{"compound": "ordered Hg0.5Zn0.5Se0.5Te0.5", "space_group": "R3m", "system": "neutral Cu_i, 28-site supercell, all Δμ = 0 relative to the elemental phases", "method": "DFT-LDA", "remark": "doubtful", "defect formation energy [eV]": 1.14}